Within LAK on r²SCAN geometries, a Zn atom (bonded to 4 O at 1.85 to 2.08 Å) in InGaZnO4 (amorphous, quench rate = 3 K/ps) (defect-free, quenched sample 5) (remark: such values missed their lab check; a learned potential made the glass) is found to have a ⁶⁷Zn quadrupolar coupling constant C_Q of -27.6 MHz.